Task: estimate the WC+SOC result for a sheet of HfZrS4 (+3% uniaxial strain in its plane, at right angles to a shortest lattice vector).
Answer: theoretical band gap 1.12 eV

Q: What does r2SCAN give for Hf3 Pb1 Se8 [Cmmm] (+1.5% uniaxial strain along [010])?
A: The theoretical band gap is 0.00 eV.

Q: What does GFN1-xTB (tight binding) give for Chevrel-phase Mo<sub>6</sub>InSe<sub>8</sub> [R-3] (+1% biaxial strain in the (0001) plane)?
A: The theoretical band gap is 0.00 eV.
When unstrained Mo6InSe8 (Mo6PbS8 type, R-3) is measured, the band gap is 0 eV (a metal, no gap).

Task: estimate the HSEsol result for ReO3-type WO<sub>3</sub> (+1.6% biaxial strain in the (110) plane).
Answer: theoretical band gap 1.57 eV
Measurements on unstrained WO3 (P21/c) find a band gap of 2.72 eV.

Task: estimate the PBEsol result for Sc2InN3 [I4/mmm].
Answer: theoretical band gap 0.45 eV

Task: estimate the HSE03 result for Co1 Mg1 O8 V4 [F-43m] (on the lattice of CoMgCr4O8).
Answer: theoretical band gap 0.00 eV

Task: estimate the HSE06 result for Mo1 S3 Se1 W1 [P3m1].
Answer: theoretical band gap 0.87 eV

Q: What does LDA+U give for Cu3 O12 Ru4 Sr1 [Im-3]?
A: The theoretical band gap is 0.00 eV.

Q: What does HSE03 give for O6 Ti1 Y3 [P-62m] (+2% biaxial strain in the (0001) plane)?
A: The theoretical band gap is 0.00 eV.

Q: What does PBEsol give for Cl2 Cr1 [Pnn2] (-2.4% biaxial strain in the (001) plane)?
A: The theoretical band gap is 0.55 eV.

Task: estimate the PBE0@PBE result for Hf2 Mg3 O7 [Cmc2<sub>1</sub>] (+3% biaxial strain in the (001) plane).
Answer: theoretical band gap 6.29 eV

Q: What does PBE give for Co1 O1 Pd1 S1 [R3m] (+2% biaxial strain in the (11-20) plane, other dimensions held)?
A: The theoretical band gap is 0.00 eV.

Task: estimate the LDA result for Sn2BiTaO6 [Fm-3m] (on the lattice of Pb2BiTaO6).
Answer: theoretical band gap 0.50 eV

Task: estimate the PBE result for Al1 K1 Mo2 O8 [P-3m1] (+1.2% biaxial strain in the (0001) plane).
Answer: theoretical band gap 3.87 eV

Task: estimate the HSE06@PBE result for Mg1 O2 Pd1 [Pmna].
Answer: theoretical band gap 2.64 eV

Q: What does PBEsol give for ilmenite-type ZnGeO3 [R-3] (at 1.5 GPa)?
A: The theoretical band gap is 2.46 eV.

Q: What does PBEsol give for In1 O3 Sc1 [R3c]?
A: The theoretical band gap is 2.87 eV.

Q: What does r2SCAN+rVV10 give for antiperovskite La<sub>3</sub>InO [Pm-3m]?
A: The theoretical band gap is 0.00 eV.
In the lab, La3InO (Pm-3m) shows a band gap of 0 eV (perovskite, a metal, no gap).

Q: What does r2SCAN give for Nb1 Si5 Sn1 W2 [Cm]?
A: The theoretical band gap is 0.00 eV.

Q: What does HSE06 give for rock-salt SnTe [Fm-3m] (remark: doubtful: the step to a band edge, which was taken from another method's bands, may not hold here)?
A: The theoretical band gap is 0.00 eV.
When it is measured, the band gap is 0.3 eV (NaCl type).

Task: estimate the PBEsol result for GaSb [Pa-3] (at 2 GPa).
Answer: theoretical band gap 0.00 eV
Experimentally, GaSb (sphalerite, F-43m) at ambient pressure has a band gap of 0.68 eV (298 K).

Task: estimate the HSE06@PBE result for Zn2As2O7 [C2/m] (+2% uniaxial strain along [010]).
Answer: theoretical band gap 4.11 eV

Task: estimate the r2SCAN result for Ba1 O6 Sn1 Sr1 Ti1 [F-43m].
Answer: theoretical band gap 3.52 eV

Task: estimate the GFN1-xTB (tight binding) result for a sheet of ZrMoS4.
Answer: theoretical band gap 0.25 eV